DFT results

Within DFT (PBEsol), LiScIrAl [#216] is found to have an ω_log of 19.2 meV, a London magnetic penetration depth of the defect-free crystal of 50 nm, a superconducting coherence length in the clean limit of 975 nm and a product λ⟨ω²⟩ of EPC constant and mean square phonon frequency of 288 meV².